Simulation summary

DD-PBE0 on HSE06 geometries predicts that a Hf_Zr-Ti_Zr pair in monoclinic ZrO₂ (charge -2, spin 1, about C1 symmetry, nucleus: Zr with 7 O at 1.98 to 2.32 Å, 3.93 Å from the atom with the most spin) (remark: not checked against measurements) has a quadrupole coupling eQVzz/h of ⁹¹Zr of -33.2 MHz.